* CCCHCO/Rh(100): rev-vdW-DF2 d(C_ads–Rh_surf), shortest 2.00 Å, longest C-C bond length in the adsorbate 1.50 Å, C-H bond length of the adsorbed species 1.10 Å, C-O bond length of the adsorbed species 1.23 Å